Calculated properties

## PbFe2HfO6 [Pmn2_1, No. 31]
r2SCAN results
remark: not the ground state
cell volume per atom: 11.6 Å³/atom

## Sr5Sn2 [C2/c, No. 15]
PET-OMat-S (machine-learned potential) results
cell volume per atom: 42.9 Å³/atom